Computed values

With r2SCAN on HSE06 geometries, we obtain for the Hf–Mg complex (Hf_{Al}–Mg_{Al}) in theta-Al2O3 (space group C2/m) (charge +1, spin 1/2, on the Al site with 6 O at a mean 1.93 Å and the Al site with 6 O at a mean 1.93 Å, about C1 symmetry, nucleus: O with 3 Al at 1.76 to 1.89 Å, 2.93 Å from the atom with the most spin) (remark: HSE06, which gave the structure, may spread the hole too far; in a test radical the isotropic part was over 25% off the all-electron value) an isotropic hyperfine parameter a for ¹⁷O of -9.46 MHz and an axial component of the ¹⁷O hyperfine tensor, (A∥ − A_iso)/2 of -9.90 MHz.
Calculations on the gas-phase formation of IrH2F4 and HF from IrHF5 and H2 by protonolysis with r2SCAN-D4//ωB97X-D3(BJ) (remark: the same calculation in ωB97M-V missed its lab check on activation energies; one step's saddle wasn't found in DFT; a far lower saddle may exist; strong spin-orbit coupling is left out) yield a transition-state enthalpy (298 K, doublet, step 1 of 2) relative to infinitely separated reactants of 174.5 kJ/mol.
With r2SCAN, we obtain for an O atom (bonded to 2 In and 1 Ga; to 3 In and 1 Ga without the defect; 3.09 Å from the defect) at interstitial H (charge -1; as a hydroxyl; nearest metals Ga at 2.7 Å, Zn at 2.7 Å, In at 2.8 Å, In at 3.0 Å and In at 3.2 Å) in amorphous In-Ga-Zn oxide (In:Ga:Zn = 10:1:1) (remark: not checked against measurements; a learned potential made the glass; it may ionize in a larger cell; metals trap two of the electrons, and in HSE06 such forms are almost never as stable as charge +1; includes a lasting rearrangement of the glass; without the cell's charged background, about 0.2 eV higher per unit of positive charge; with the core hole its sign may differ) an initial-state oxygen 1s core-electron binding energy minus its mean value in the film without defects of -0.22 eV and a defect-induced initial-state shift in the O 1s binding energy of the same atom of -0.16 eV.
Calculations on a Cl atom (bonded to Si, and to Ru of the surface) of intact adsorbed SiMeCl3 on Ru(0001) with a quarter monolayer of atomic oxygen adsorbed at hcp hollows in a (2×2) arrangement (adsorbed at a surface density of 0.99 × 10¹⁴ per cm²) with RPBE ΔSCF on r2SCAN+rVV10 geometries (remark: not checked against measurements; at best metastable, as a reacted form is lower) yield a core-level Cl 2p3/2 binding-energy shift (relative to Cl bonded to Si in gaseous SiMeCl3, after adding the adsorbate-free surface's work function) of -1.17 eV.
Calculations on an O atom (bonded to 1 In and 2 Ga; 3.13 Å from the defect) at interstitial H (charge -1; as a hydroxyl; nearest metals In at 2.6 Å, Ga at 2.6 Å, In at 2.7 Å, Ga at 2.8 Å and In at 2.8 Å) in amorphous multicomponent oxide with In, Ga and Zn cations in a mole ratio of 2:3:1 with LAK on r2SCAN geometries (remark: such values missed their lab check; a learned potential made the glass; metals trap two of the electrons, and in HSE06 such forms are almost never as stable as charge +1; includes a lasting rearrangement of the glass) yield a ¹⁷O NMR quadrupolar coupling parameter C_Q of 2.50 MHz.
With ωB97M-V//r2SCAN+rVV10, we obtain for the ligand transfer F* + BCl3 → Cl* + BFCl2, which hands Cl to a top Zr atom (originally bonded to 5 F and 3 O; already with 1 Cl in place of as many F) on fluorinated monoclinic ZrO2(-111), with 18.0 F per nm² (1.33 nm² cell) (remark: r2SCAN+rVV10 missed its lab check on barriers; a lower path may exist; a surface atom is also pulled from its site; the starting surface has a lower form; the surface is metastable, as it has a lower form) an activation energy from the adsorbed state of 1.00 eV, a saddle-point energy relative to the separated reactants of 0.53 eV, a transition-state energy relative to the adsorbed products of 0.61 eV and a maximum energy climb along the path through desorption, from any state to a later one of 1.00 eV.
With r2SCAN+rVV10 with HSE06 band edges, we obtain for an Y dopant on a Sb site in stibnite Sb2S3 (space group Pnma) (at the 4c position, 5 × S at ⟨d⟩ = 2.70 Å, under the growth limit most favourable to the dopant (Δμ_Y = -5.95 eV, Δμ_Sb = -0.67 eV, zero = pure element)) (remark: not checked against measurements) a charge-state -1 formation energy (EF at the VB maximum) of 2.02 eV.
Calculations on Be on Si's site next to Ga on Si's site in 4H-SiC (space group P63mc) (in its lowest form at each charge) with HSE06 (remark: the pair may not be bound; not checked against measurements) yield a minimum principal component of the elastic dipole tensor, charge state -2, Fermi level at the valence band maximum (positive for expansion) of -1.5 eV, a second-largest principal value of the elastic dipole tensor Pij at q = -2 with the Fermi level at the valence band edge (positive sign for expansion) of 5.9 eV and a largest elastic dipole eigenvalue at charge -2, Fermi energy at the valence-band maximum (positive if the lattice expands) of 13.7 eV.